r²SCAN predicts that a Ga atom (bonded to 4 O; 3.34 Å from the defect) at interstitial H (charge +1; as a hydroxyl; nearest metals Ga at 2.4 Å, Zn at 2.5 Å, Zn at 2.7 Å, Zn at 2.7 Å and Zn at 3.2 Å) in amorphous InGaZnO4 of low density (4.75 g/cm³) (remark: such values missed their lab check; a learned potential made the glass) has a ⁷¹Ga quadrupole coupling C_Q (eQV_zz/h) of 14.4 MHz and an asymmetry parameter of the nuclear quadrupole interaction of 0.40.
ωB97M-V with measured sublimation enthalpies and rev-vdW-DF2's formation energy of the solid gives the reaction TaBr5(g) + 9/4 Si2H6(g) → TaSi2(s) + 5/2 SiBr2(g) + 27/4 H2(g) (remark: this method missed its lab check) a reaction enthalpy at 298 K of 0.67 eV.
LAK on r2SCAN geometries gives a Ga atom (bonded to 4 O; 3.59 Å from the defect) at an O vacancy (charge 0; the missing O was bonded to 1 In and 3 Zn; nearest metals Zn at 1.5 Å, Zn at 1.7 Å, In at 1.9 Å, Zn at 2.5 Å and Zn at 3.6 Å) in amorphous oxide with a metal composition of In:Ga:Zn = 1:1:4 (remark: such values missed their lab check; a learned potential made the glass) a ⁷¹Ga quadrupole coupling C_Q (eQV_zz/h) of 11.0 MHz.
DD-r2SCAN gives a Ta dopant on a Si site in 4H-SiC (in its lowest form at each charge) (remark: not checked against measurements) a minimum principal component of the elastic dipole tensor for q = 0 (positive = expansive) of 6.7 eV, a second-largest principal component of the elastic dipole tensor for charge state 0 (positive if the defect expands the lattice) of 13.5 eV and a largest eigenvalue of the defect force-dipole tensor at charge 0 (positive when the defect expands the lattice) of 17.2 eV.
LDA + Kubo-Greenwood on PBEsol geometries gives randomly placed C vacancies in TiC (Fm-3m) (12.0 per 100 lattice sites, or 24% of the C sites, atoms at rest, averaged over directions) (remark: not checked against measurements) a residual resistivity ρ0 of 209 μΩ cm and a ρ_res/c (c = defect concentration) of 17 μΩ cm per % of sites.
DD-PBE0 on HSE06 geometries gives the F-Al pair (F_i–Al_Si) in quartz (SiO2) (P3221) (charge +1, spin 1/2, about C1 symmetry, nucleus: Si with 4 O at 1.60 to 1.62 Å, 3.63 Å from the atom with the most spin) (remark: a lower, rearranged state exists; HSE06, which gave the structure, may spread the hole too far) an integrated spin magnetization in the atom's Voronoi volume of -0.002 electrons.
PW6B95-D3(BJ)//ωB97X-D3(BJ) gives the exchange reaction IrCl(CO)3(g) + Al(CH3)3(g) → Ir(CH3)(CO)3(g) + Al(CH3)2Cl(g) (remark: not checked against measurements) an enthalpy change from reactants to products at 298 K of -53.2 kJ mol⁻¹.
PBEsol ΔSCF on r2SCAN+rVV10 geometries predicts that a surface Zr atom (bonded to 6 O, and to F of the adsorbate; 0.8 Å below the adsorbate-free surface's top heavy atom; one of 2 alike) beside reacted hexafluorobutadiene (split into C4F4 (on O and Zr) and 2 × F (on Zr)) on bare (-111) surface of monoclinic ZrO2 (coverage 0.75 per nm²) (remark: its lab check passed, but had no case like this; other products may be lower; less sure for a transition metal in a compound) has a binding energy offset of the zirconium 3d5/2 photoemission peak from the substrate's own peak of 0.22 eV.
CCSD(T)//ωB97X-D3(BJ) predicts that the WOI + O⁺ + 2e⁻ channel in the electron ionization of gas-phase WO2I (remark: not checked against measurements; a large triples correction) has a 0 K thermochemical threshold energy of 20.62 eV.
r2SCAN ΔSCF on r2SCAN+rVV10 geometries predicts that an N atom (bonded to 2 C and Si) of intact adsorbed SiH3(NiPr2) on bare TiN(100) (coverage 0.86 per nm²) (remark: its lab check passed, but had no case like this; the hole is probably overscreened in this small cell) has a N 1s core-electron binding energy (CEBE) from EF on a scale anchored to one measured line of 399.30 eV, a binding energy offset of the nitrogen 1s photoemission peak from the substrate's own peak of 2.08 eV and a final-state relaxation term in BE(N 1s) − BE(substrate N 1s) of 1.35 eV.
HSE gives a Ru dopant on a Ga site in CuAu-I ordered In0.5Ga0.5As (an ordered alloy, in its lowest form at each charge) (remark: not checked against measurements) a hydrostatic strain-induced shift in formation energy for charge state q = 0 at ΔV/V = -1.5% of -30 meV, a strain-induced shift in formation energy under -2% in-plane biaxial strain on (001), charge state q = 0 of 25 meV, a change in defect formation energy at -1% strain under uniaxial stress along [100] of the tetragonal cell for charge state 0, most favorable orientation of -28 meV and a change in defect formation energy at +1% strain under uniaxial stress along [100] of the tetragonal cell for charge state 0, most favorable orientation of -37 meV.
rev-vdW-DF2//r2SCAN+rVV10 predicts that the reaction HCl(g) → HCl(surface, split or whole) on surface formed by adsorbing HCl on bare InP(110) at an areal density of 6.1 nm⁻² (1.47 nm² cell) (remark: r2SCAN+rVV10 missed its lab check on metals; a rebuilt layer, which a real surface needn't reach) has an average ΔE of reaction over the coverage range from zero to the present coverage of -1.17 eV and an average ΔE of reaction over the coverage range from 4.1 per nm² to the present coverage of -0.47 eV.
rev-vdW-DF2 gives the Si-terminated PtSi(011) surface with adsorbed I atoms (lattice axes b < a < c) (1.58 nm² cell) (remark: at best metastable in rev-vdW-DF2; lies above a mixture of thinner and denser layers in rev-vdW-DF2) a WF at 8.2 per nm² of 4.89 eV and a mean Bader partial charge summed over each adsorbate, at 8.2 adsorbates per square nanometer of -0.25 e.
PBEsol + dilute-defect thermodynamics gives NiSi (Pnma) (0.2 at.% excess Si) (remark: the same calculation in r2SCAN missed its lab check on diffusion in compounds; a lower path may exist) a Q_eff for Ni vacancy-mediated diffusion, ∥ b, 300 °C (E_f + Em) of 2.14 eV and an apparent b-axis diffusion activation energy at 300 °C, Si antisite–vacancy complex mechanism, formation plus migration of 1.92 eV.
harmonic transition-state theory on RPBE//rev-vdW-DF2 gives the dissociation AlH(acac)* → AlH* + acac* on the Al/Rh-terminated RhAl(110) surface (acac: acetylacetonate) (remark: the saddle has no imaginary mode on a rigid slab; DFT didn't follow the whole path) a log10(k1/s⁻¹), forward step, T = 200 °C of -21.6, a log10(k1/s⁻¹), forward step, T = 300 °C of -15.9, a log10(k1/s⁻¹), forward step, T = 400 °C of -11.8 and a log10(k_rev/s⁻¹) at 300 °C, per site at unit coverages of 5.6.
PBEsol on rescaled r2SCAN geometries gives a free-standing 0.55 nm diameter [110] nanowire of CoSi (P213) (14 atoms per repeat, as Co7Si7, 300 K, current along the wire) (remark: not checked against measurements; partly reconstructed from the ideal cut; very sensitive to the Fermi level) a ballistic quantum conductance at ΔEF = -0.2 eV of 1.66 G₀, a ballistic quantum conductance at ΔEF = -0.1 eV of 2.03 G₀, a ballistic quantum conductance at ΔEF = +0.1 eV of 1.25 G₀ and a ballistic quantum conductance at ΔEF = +0.2 eV of 0.999 G₀.